1. h-ScN (P63/mmc): r²SCAN unit-cell parameter a 3.713 Å, unit cell dimension c 4.487 Å
2. W3GeSi5 (Cm), As substituting for Si (site 1 of 5), 1 in 15: GGA-PBEsol unit-cell parameter a 8.537 Å, lattice parameter b 3.232 Å, unit cell dimension c 9.690 Å, avg. dopant–NN distance (10 neighbors) 2.661 Å, ΔV_atom/V_atom 0.886 %
3. Ti5SiN8 (I-4): r²SCAN unit-cell parameter a 7.013 Å, unit cell dimension c 6.915 Å
4. WNbS2Te2 (P-6m2), P_S, 25% P-doped: r²SCAN+rVV10 unit-cell parameter a 3.363 Å, unit cell dimension c 13.40 Å, avg. dopant–NN distance (3 neighbors) 2.437 Å, ΔV_atom/V_atom -0.601 %
5. cadmium zinc oxide (CdZn2O3) (P3m1), Fe_Zn (site 3 of 4), site fraction 1/12: GGA-PBE unit-cell parameter a 3.381 Å, unit cell dimension c 16.78 Å, avg. dopant–NN distance (4 neighbors) 1.949 Å, ΔV_atom/V_atom -0.031 %
6. B20 CoSi (P213): GGA-PBE unit-cell parameter a 4.430 Å [experiment: a = 4.45 Å (cP8)]
7. Fe-Co-Ag compound Fe2CoAg (Pmmm): GGA-PBE unit-cell parameter a 2.752 Å, lattice parameter b 3.462 Å, unit cell dimension c 5.595 Å, crystallographic density Dx 8.676 g cm⁻³, average nearest-neighbor distance ⟨dNN⟩ 2.491 Å, minimum nearest-neighbour distance 2.358 Å
8. V3B2 (P4/mbm): r²SCAN unit-cell parameter a 5.706 Å, unit cell dimension c 3.010 Å [experiment: a = 5.746, c = 3.032 Å]